DFT results

| Crystal | Symmetry | Theory | Average nearest-neighbor distance at the 12-coordinate Ru site [angstrom] |
|---|---|---|---|
| Mo5Ru2 | C2/m, No. 12 | DFT-r2SCAN | 2.742 |
| IrRu3 | C2/m, No. 12 | DFT-r2SCAN | 2.689 |
| Ru2Co3Pd2 | C2/m, No. 12 | DFT-PBEsol | 2.597 |
| FeCo3Ru4Ni6 | Pm, No. 6 | DFT-r2SCAN | 2.579 |